Within DFT-r2SCAN, the Σ85 (760)[001] symmetric tilt grain boundary in fcc Al (remark: not checked against measurements) is found to have an energy per unit area to cleave the defect-free crystal along the boundary planes of 2.26 J m-2.

L21 Ni2ScSn (at the r2SCAN equilibrium geometry) was studied in DFT-PBEsol, where its mean Fermi velocity v_F equals 3.97 ×10⁵ m/s.